Computed values

a near-interface N dangling bond with three Ga back bonds for Si₃N₄ on polar-oriented Al₀.₂₅Ga₀.₇₅N (0.9 Å into the Al0.25Ga0.75N from interface 2, the N face, (000-1), of Al0.25Ga0.75N against Si3N4, total charge 0, reaction: N-H + H′2 → N-H′ + HH′) was studied in r²SCAN (remark: one path at one site in one model; an end point may not be fully relaxed; more than one step, with one saddle converged; the path dips below its end; not checked against measurements), where its back-reaction barrier, E_b,rev equals 0.86 eV. Within rev-vdW-DF2, the CH₃ overlayer on tetragonal MoSi₂(110) (mixed Mo/Si termination) (1.25 nm² cell) (remark: lies above a mixture of thinner and denser layers in rev-vdW-DF2) is found to have a Φ at 3.2 adsorbates per nm² of 4.96 eV and a q_Bader per adsorbate (average, 3.2 nm⁻²) of -0.38 e. The reaction O-[C3H7Cl2Si]* + Hf(NMe2)4 → O-Hf(NMe2)3* + [C3H7Cl2Si]NMe2* (Hf(NMe2)4 = tetrakis(dimethylamido)hafnium) at a full inhibitor layer of trichloro(propyl)silane (bound by Si(nPr)Cl3 + H* → SiC3H7Cl2* + HCl; 2.5 per nm²) on a-HfO₂ with a surface OH coverage of 6.7 per nm² (1.19 nm² cell, gas at 10 Pa) was studied in transition-state theory on r²SCAN+rVV10 (remark: not checked against measurements; one patch of a glass that a learned potential made; other bonds change too; with estimated vibrations), where its common logarithm of the net per-site reaction rate in s⁻¹ at 150 °C, competition from other reactions ignored equals -28.0, its common logarithm of the net per-site reaction rate in s⁻¹ at 250 °C, competition from other reactions ignored equals -23.9 and its common logarithm of the net per-site reaction rate in s⁻¹ at 350 °C, competition from other reactions ignored equals -21.3. Within rev-vdW-DF2, Se_N in free-standing monolayer h-BN (remark: depends on the cell's size; a lower bound, as the guest's own compounds aren't counted; not checked against measurements) is found to have a neutral defect formation energy under B-rich conditions, with μ_Se referenced to solid Se of 3.05 eV and a neutral defect formation energy under N-rich conditions, with μ_Se referenced to solid Se of 5.60 eV. Within RPBE on r²SCAN geometries, a gold-on-aluminum substitution (Au_Al) in copper dialuminide (CuAl₂) (I4/mcm) (rich limits set by the pure elements or spontaneous vacancies, ignoring other compounds) (remark: not checked against measurements) is found to have an Au impurity formation energy in the Cu-rich limit, referenced to bulk Au of -0.13 eV and an Au impurity formation energy in the Al-rich limit, referenced to bulk Au of 0.10 eV. Within r²SCAN, S_Si at the coincidence interface of B20 CoSi(001) with O-terminated α-quartz SiO₂(0001) (substituting for Si 2.3 Å from the interface plane, one solute atom per 1.54 nm², matched at 8:7 surface cells, rotated by 0°, SiO2 strained by 2.9% and 1.8%) (remark: not checked against measurements; an idealized interface, with no sites tried inside the SiO2; the partner has distorted; the host has moments that may be an artifact; the interface was relaxed in a higher electronic state) is found to have a segregation energy relative to a substitutional site in bulk CoSi (negative = favorable segregation) of -1.31 eV. A Hf atom (in C4H14HfN3; bonded to 3 N, and to 2 O of the surface) of the adsorbed product of the step O-Hf(C5H5)(NMe2)2* + NH3 → O-Hf(NH2)(NMe2)2* + CpH (earlier: HfCp(NMe2)3 binds at O-H and loses NMe2 as HNMe2) on α-cristobalite SiO₂(101) with 4.9 Q³ silanols/nm² (coverage 0.61 per nm²) was studied in PBEsol ΔSCF on r²SCAN+rVV10 geometries (remark: not checked against measurements; the product may have lower forms; less sure for a transition metal in a compound), where its ΔBE(Hf 4f7/2) relative to Hf bonded to 3 N and 5 C in HfCp(NMe2)3(g) equals 0.60 eV. Bi on Cl's site in free-standing monolayer BiOCl was studied in rev-vdW-DF2 (remark: such values missed their lab check), where its trap level E_t − E_v (2+/+) equals 1.60 eV, its trap depth E_c − E_t (2+/+) equals 1.15 eV, its vacuum-referenced (+2/+1) charge transition level equals -6.06 eV, its trap level E_t − E_v (+/0) equals 1.57 eV, its trap depth E_c − E_t (+/0) equals 1.18 eV and its vacuum-referenced (+1/0) charge transition level equals -6.09 eV.